| Compound | System | Functional | Remark | log10 of the Cu(111)/SiOCH uptake rate ratio at 250 °C |
|---|---|---|---|---|
| Cu(111) (bare) versus SiOCH, represented by methylated amorphous SiO2 with 2.8 Si–CH3 and 1.4 OH per nm² | initial uptake of bis(ethylcyclopentadienyl)ruthenium after the inhibitor benzenethiol (100 Pa; a layer with a one-molecule gap in each cell wherever it stays), precursor at 10 Pa | transition-state theory on rev-vdW-DF2//r²SCAN+rVV10 (no better than guessing on published processes) | this method missed its lab check on sticking probabilities; first steps on ideal surfaces, not a film's selectivity; one patch of a glass that a learned potential made; the slab may have a lower form; this approach missed its lab check on selectivity; uptake on Cu(111) may be too high; uptake on SiOCH may be too high | -9.2 |